Simulation summary

DFT (r2SCAN) predicts that an O atom (neighbours Ga at 1.85 Å (which has 4 O), Zn at 1.94 Å (4 O), In at 2.17 Å (5 O), In at 2.31 Å (5 O)) in amorphous InGaZnO4 of low density (4.75 g/cm³) (defect-free, quenched sample 4) (remark: not checked against measurements; a learned potential made the glass) has an initial-state O 1s binding-energy shift (relative to its element's mean in the defect-free film) of 0.39 eV.
rev-vdW-DF2 predicts that Sb_5 on the α-cristobalite SiO2(101) surface, surface F concentration 4.9 nm⁻² (unreacted with the surface) (remark: the same calculation in r2SCAN+rVV10 missed its lab check; the flat form isn't level) has an energy of the heaped or upright form less the flat-lying form of -0.96 eV.